{"compound": "MgCd7S5Se3", "space_group": "P3m1", "method": "PBEsol", "heat of formation [eV/atom]": -0.7}
{"compound": "CrPt2Cd", "space_group": "#123", "method": "PBEsol", "average DOS within approximately ±0.4 eV of the Fermi level [states/eV per atom]": 0.701, "highest spin magnetic moment among all atomic sites [Bohr magnetons]": 2.069}
{"compound": "LaSc3As4", "space_group": "#65", "system": "on the lattice of LaY3As4", "method": "HSE06", "average DOS within approximately ±0.2 eV of the Fermi level [states/eV per atom]": 0.045}
{"compound": "AgPdAu2In", "space_group": "#156", "system": "on the lattice of CoPdAu2In", "method": "mTASK", "average DOS within approximately ±0.4 eV of the Fermi level [states/eV per atom]": 0.284}